Simulation summary

GGA-PBEsol gives the Mo<sub>Ta</sub> defect in body-centered cubic Ta (remark: this method missed its lab check) an isotropic principal value of the elastic dipole (positive if it expands the crystal) of -3.4 eV.

GGA-PBEsol predicts that the Mg<sub>Ni</sub> defect in cubic Ni (Fm-3m) (remark: the same calculation in RPBE missed its lab check) has an isotropic principal value of the elastic dipole (positive if it expands the crystal) of 6.2 eV.